r2SCAN on r2SCAN+rVV10 geometries run on adsorbate-free Mo(110), surface Mo atom (bonded to 10 Mo, and to C of the adsorbate; level with the adsorbate-free surface's top heavy atom) beside intact adsorbed Mo(C6H6)2, adsorbate coverage of 0.89 per nm² (remark: partly dissociated, with a bond stretched by over 18%; at best metastable, as a reacted form is lower) finished: Mo Bader charge (ground state) = 0.14 e, Bader charge of Mo with the core hole (hole charge included) = -0.30 e